Computed values

PaPoO in P4/nmm, No. 129 by r2SCAN+rVV10 → magnetisation 0.17 T, spin polarisation at Fermi level 100 %
Ag₅Au₆Zn in C2/m, No. 12 by r²SCAN → field gradient Vzz (Zn) -2.12 ×10²¹ V/m², field gradient's asymmetry (Zn) 0.02, quadrupole coupling size (Zn) 6.25 MHz, highest NQR line (Zn) 1.88 MHz
VPd₂Pt in P2₁/m, No. 11 by r²SCAN → resistivity times mean free path along worst axis 25.5 ×10⁻¹⁶ Ω m²
Sr8AuGa2 in C2/m by r²SCAN → mean Bader charge (Sr) 1.05 e, mean Bader charge (Au) -2.87 e, mean Bader charge (Ga) -2.78 e